First-principles data

| Crystal | Space group | System | Functional | Remark | Result |
|---|---|---|---|---|---|
| NaCl-type MgTe | - | (001)-oriented surface, t_film = 14.9 Å | DFT (LDA) | - | ionization potential 5.12 eV |
| ordered GaAs0.5Sb0.5 | P3m1, trigonal | (11-20)-oriented surface, t_film = 8.4 Å | HSEsol | - | ionization potential 5.37 eV |
| AsN | Cmc2_1, orthorhombic | freestanding sheet, number of layers: 3 | RPBE | - | electron affinity 3.31 eV |
| CdO6PbSTe | Pm, monoclinic | - | DFT-PBEsol | doubtful: the cell and its end members may not have kept one structure | energy of mixing from PbCdS2O6 and PbCdTe2O6 in the Pm structure 2.781 meV/atom |
| As2Ga3P | Imm2, orthorhombic | (100)-oriented surface, t_film = 5.9 Å | HSE06@PBE | - | electron affinity 4.65 eV |
| La2Sb | I4/mmm, tetragonal | (100)-oriented surface, t_film = 4.6 Å | SevenNet-0 (machine-learned potential) | - | surface energy 0.48 J/m² |
| Co2Ni3Si10 | Immm, orthorhombic | - | DFT-PBEsol | - | energy of formation -0.54 eV per atom |
| ordered Hf0.5Zr0.5Ru | Fm-3m, cubic | - | PET-OMat-S (machine-learned potential) | - | energy of formation -0.72 eV per atom |
| AlGa2P3 | P3m1, trigonal | neutral Al vacancy (site 1 of 2), 36-atom host supercell | rSCAN | - | calculated widest gap near the Fermi level 1.226 eV; calculated gap between filled and empty levels 0.000 eV |
| ordered PbSe0.125Te0.875 | C2/m, monoclinic | Sb replacing Pb (site 2 of 4), 6.25% Sb-doped | DFT-PBEsol | - | calculated widest gap near the Fermi level 0.421 eV; calculated gap between filled and empty levels 0.000 eV |
| ordered Mg0.5Cd0.5F2 | P4/mmm, tetragonal | - | DFT-PBEsol | doubtful: the cell and its end members may not have kept one structure | energy of mixing from CdF2 and MgF2 in the Fm-3m structure 33.04 meV/atom |
| Nb5CN4 | I4/m | - | DFT-PBE | - | lattice constant a 7.039 Å; lattice constant c 4.414 Å; density 8.088 g/cm³; mean distance to the nearest neighbour 2.180 Å; shortest distance between two atoms 2.160 Å |